First-principles data

Compound; Space group; Case; Method; Lowest optical phonon at the zone centre (negative if imaginary) [cm⁻¹]
hexagonal AlTi5; P-6m2; external pressure of 10 GPa; GGA-PBEsol; 73.71
trigonal Zr2Ru3Sn; P-3m1; -; GGA-PBEsol; 158.2
rhombohedral ZnGePAs; R3m; external pressure of 4 GPa; r²SCAN; 66.35
Hg6S3Se2Te; P3m1; -; r²SCAN; 12.81